Calculated properties

## La_i in a-SiN:H ([H] = 20 at.%), charge +1, Fermi level at mid-gap, mean over cells' lowest sites
r²SCAN+rVV10 on r²SCAN geometries results
remark: not checked against measurements; the glass is a bond-switching model; the guest binds to a flaw of the glass in some cells
formation energy in the La-rich limit (bulk La reference): -3.48 eV
solution energy relative to a free La atom: -7.70 eV

## single interstitial In atom in a-SiO2, charge 0, mean over cells' lowest sites
r²SCAN+rVV10 on r²SCAN geometries results
remark: not checked against measurements; a learned potential made the glass
formation energy in the In-rich limit (bulk In reference): 2.02 eV
solution energy relative to a free In atom: -0.63 eV

## NiAl (nickel monoaluminide) (Pm-3m), W incorporated on the Al sublattice (WAl)
optB86b-vdW on r²SCAN geometries results
remark: not checked against measurements
dissolution energy of W with elemental bulk W and Al as reference states: 2.33 eV

## Mo2N (dimolybdenum nitride) (I41/amd), Al incorporated on the N sublattice (AlN)
optB86b-vdW on r²SCAN geometries results
remark: not checked against measurements; the host's order may not be its lowest; the perfect host can distort, which makes this less sure
defect formation energy of dissolved Al, chemical potentials set by bulk Al and N2: 5.68 eV

## one Cu interstitial in phosphorus-doped silica glass with one P per eight Si, charge 0, mean over cells' lowest sites
HSE06 on r²SCAN geometries results
remark: not checked against measurements; the glass is a bond-switching model
solution energy relative to a free Cu atom: -0.26 eV

## CoSi2 (cobalt disilicide) (Fm-3m), Ta incorporated on the Co sublattice (TaCo), rich limits set by the pure elements or spontaneous vacancies, ignoring other compounds
optB86b-vdW on r²SCAN geometries results
remark: not checked against measurements
solution energy of Ta under Co-rich conditions, relative to bulk Ta: 3.01 eV
solution energy of Ta under Si-rich conditions, relative to bulk Ta: 1.66 eV

## single interstitial Mo atom in a-Al2O3, charge +4, Fermi level at mid-gap, mean over cells' lowest sites
HSE06 on r²SCAN geometries results
remark: not checked against measurements; a learned potential made the glass
solution energy relative to a free Mo atom: -3.10 eV

## hydrogenated amorphous silicon carbonitride (SiCN:H) with 21% H (modelled as Si46N32C26H28), one CO molecule, at one cell's lowest site, centred 2.16 Å from the nearest atom of the undisturbed glass, closest contact O to H 2.48 Å
rev-vdW-DF2 on r²SCAN+rVV10 geometries results
remark: not checked against measurements; the glass is a bond-switching model; bonds of the glass change; for the intact gas, which may also react with the glass; counted from a lower form of the glass
insertion energy (from the gas phase, negative when bound): -0.34 eV